Calculated properties

Task: estimate the r2SCAN+D3(BJ) result for a 2D slab of SnV₂HfS₈ (space group Pm) (2 layers).
Answer: mean distance to the nearest neighbour 2.412 Å, height between the outermost atoms 8.877 Å and mean spacing of the layers 5.775 Å